compound	system	theory	remark	C_Q(¹⁷O) [MHz]
low-density non-crystalline InGaZnO$_{4}$ (mass density 5.24 g/cm³)	O atom (bonded to 1 In and 3 Zn; 3.96 Å from the defect) at interstitial H (charge -1; as a hydroxyl; nearest metals Ga at 2.5 Å, Zn at 2.5 Å, In at 2.7 Å, Zn at 3.0 Å and In at 3.1 Å)	HSE06 on r2SCAN geometries	such values missed their lab check; a learned potential made the glass; it may ionize in a larger cell; metals trap two of the electrons, and in HSE06 such forms are almost never as stable as charge +1; includes a lasting rearrangement of the glass	1.29